Computed values

We ran PBE on the (11$\bar{2}$0) face of ordered Mg$_{0.5}$Zn$_{0.5}$Se (space group #156) (film thickness 8.2 Å) (remark: doubtful: it includes the strain energy of another functional's geometry) and found that its specific surface energy is 0.31 J/m².